DFT results

| crystal | symmetry | system | method | remark | result |
|---|---|---|---|---|---|
| C₈H₁₈N₂O₄ | C2/m | at p = 2 GPa | r2SCAN+D3(BJ) | - | d_max from H to its first coordination shell 1.091 Å; volume change -9.420 % |
| BeZnSe₂ | Pmc2₁ | - | PET-OMAD-S (machine-learned potential) | - | atomic volume 19 Å³/atom |
| Y₂C₃N₆ | C2/m | +1% strain applied along the [010] axis | r2SCAN | - | energy difference ΔE with respect to the unstrained lattice 0.328 meV/atom; uniaxial stress (tension positive) 1.056 GPa |
| LaKF₄ | P4/mmm | lattice parameters set to LaAgF₄ values | PET-MAD-S 1.6 (machine-learned potential) | - | C44 29.57 GPa; Poisson's ratio from the Hill-averaged bulk and shear moduli 0.317; vL (polycrystal) 5.289 km/s; polycrystalline shear wave velocity 2.737 km/s; Debye characteristic temperature from elastic data 363.3 K |
| Cr2S3Se | P3m1 | -0.5% biaxial strain in the (0001) plane | r2SCAN+rVV10 | - | atomic volume 17 Å³/atom |
| Sr₂MnO₃ | C2/c | under biaxial strain of -2% in the (001) plane | r2SCAN | not the ground state | atomic volume 15 Å³/atom |
| CaCoRuGe₂ | I4̄m2 | +1.6% strain applied along the [001] axis | r2SCAN | - | atomic volume 17 Å³/atom |
| CdC2N2S2 | C2/c | on the lattice of CaC2N2S2 | HSE06 | - | effective mass of electrons 1.04 mₑ |
| TaSi₂C₃ | P3m1 | lattice parameters set to GeSi₂C₃ values | LDA | - | density of electronic states g(E) within roughly 0.2 eV on either side of the Fermi level 0.401 states/eV per atom |
| SrIr₃Ga₂ | P6/mmm | - | r2SCAN | - | atomic volume 18 Å³/atom |
| H6VO3F3 | R3m | - | r2SCAN | doubtful: it includes the strain energy of another functional's geometry | ΔHf -1.8 eV atom⁻¹ |
| Hg₂Zn₄S₃Se₃ | P3m1 | - | Stillinger-Weber (force field) | without LO-TO splitting | highest phonon wavenumber at q = 0 (without LO–TO splitting) 448 cm⁻¹ |